[SCAN] C1 Ge1 Si8 (R3m), uniaxial ε_[11-20] = -4.5%, ε⊥ = 0: DOS within ~0.2 eV of EF = 0.070 states/eV per atom
[hybrid DFT (HSE06)] Co1 Cu1 Ni2 Rh4 (P4mm): DOS within ~0.2 eV of EF = 0.586 states/eV per atom, spin polarization ratio near the Fermi energy = -51.76 %, highest spin moment of any atom = 2.335 μB
[DFT (LDA)] Mg1 Sc1 Si6 (P4/mmm), with the lattice vectors of MgScGa6: DOS within ~0.2 eV of EF = 0.370 states/eV per atom
[optB88-vdW] C1 Hf1 Nb1 Zn1 (P2/m): DOS within ~0.2 eV of EF = 0.574 states/eV per atom
[hybrid DFT (HSE06)] carbon diselenide (P-3m1): DOS within ~0.2 eV of EF = 0.501 states/eV per atom, average band velocity magnitude at EF = 6.908 10⁵ m/s
[LDA+U] Fe1 Li1 O6 Pb2 (I4/m): DOS within ~0.2 eV of EF = 0.331 states/eV per atom, spin polarization ratio near the Fermi energy = 2.18 %, highest spin moment of any atom = 2.488 μB
[DFT-PBEsol] Al1 Ga1 La1 Zn2 (Imm2), P = 8 GPa: DOS within ~0.2 eV of EF = 0.275 states/eV per atom
[SCAN+rVV10] Sr2CuO2Cl2 (I4/mmm), +3% uniaxial strain along [110]: DOS within ~0.2 eV of EF = 0.128 states/eV per atom
[DFT (r2SCAN)] Al2 Fe1 Ni1 (P4/mmm): DOS within ~0.2 eV of EF = 0.472 states/eV per atom, average band velocity magnitude at EF = 3.723 10⁵ m/s
[DFT-PBEsol] CdPdPtGe2 (I-4m2): DOS within ~0.2 eV of EF = 0.356 states/eV per atom
[DFT-PBEsol] Sb3 Sc4 Se1 (Cmmm), biaxially strained by +0.5% in the (001) plane: DOS within ~0.2 eV of EF = 0.323 states/eV per atom, energy relative to the unstrained structure = 0.479 meV/atom, ⟨σ∥⟩ (tension positive) = 0.698 GPa
[DFT-PBEsol] As2 Hf6 Ti1 Zr1 (P4/mmm): DOS within ~0.2 eV of EF = 0.998 states/eV per atom
[DFT (r2SCAN)] Si1 Ti1 V1 (P4/nmm): DOS within ~0.2 eV of EF = 0.521 states/eV per atom
[BLYP] Hg1 Ir7 (Fm-3m), biaxially strained by -1.5% in the (111) plane: DOS within ~0.2 eV of EF = 1.012 states/eV per atom
[optB88-vdW] CrB2 (R-3m), -2.4% biaxial strain in the (10-10) plane: DOS within ~0.2 eV of EF = 0.400 states/eV per atom
[TASK] Hf2 Nb1 Se2 Te4 (P3m1), biaxially strained by +1.5% in the (0001) plane: DOS within ~0.2 eV of EF = 0.324 states/eV per atom
[optPBE-vdW] Nb3Pt (Pm-3n), on the lattice of Hf3Pt: DOS within ~0.2 eV of EF = 1.523 states/eV per atom
[hybrid DFT (HSE06)] Al4 Ir3 Pt1 (Im-3m): DOS within ~0.2 eV of EF = 0.359 states/eV per atom
[r2SCAN-L] As2 Hf1 Sb2 Zr3 (P3m1) (remark: doubtful): DOS within ~0.2 eV of EF = 0.278 states/eV per atom
[DFT (r2SCAN)] Cu1 In1 Ni4 (F-43m): DOS within ~0.2 eV of EF = 0.909 states/eV per atom, Voigt–Reuss–Hill shear modulus = 57.86 GPa, modulus of elasticity (Hill average) = 156.5 GPa, c11 = 242.8 GPa, c12 = 143.2 GPa, c44 = 63.95 GPa
[DFT (LDA)] Co3Pt2PdNi2 (Pmmm), +1.2% uniaxial strain along [001]: DOS within ~0.2 eV of EF = 1.258 states/eV per atom, spin polarization ratio near the Fermi energy = -68.57 %, highest spin moment of any atom = 1.902 μB
[DFT (r2SCAN)] Fe2 Mg3 Y4 (P2/m): DOS within ~0.2 eV of EF = 0.782 states/eV per atom, spin polarization ratio near the Fermi energy = -7.58 %, Voigt–Reuss–Hill shear modulus = 23.90 GPa, modulus of elasticity (Hill average) = 60.94 GPa, highest spin moment of any atom = 2.317 μB, VRH Poisson's ratio = 0.275
[mTASK] Ti2V3N5 (P-6m2): DOS within ~0.2 eV of EF = 0.067 states/eV per atom, spin polarization ratio near the Fermi energy = 29.12 %, highest spin moment of any atom = 0.751 μB
[DFT-PBEsol] La1 Ni2 Pd3 (P6/mmm): DOS within ~0.2 eV of EF = 0.990 states/eV per atom, Voigt–Reuss–Hill shear modulus = 61.30 GPa, modulus of elasticity (Hill average) = 162.2 GPa, c11 = 223.5 GPa, c12 = 115.6 GPa, c13 = 110.7 GPa